1. Sr2GeSi2O8 (P4bm): PBE (remark: doubtful) d_avg (Ge site to first-shell neighbours) 1.739 Å
2. GeC (Cm): PBE d_avg (Ge site to first-shell neighbours) 2.211 Å
3. Ge4S5Te3 (Pm): PBE+D3(BJ) d_avg (Ge site to first-shell neighbours) 2.497 Å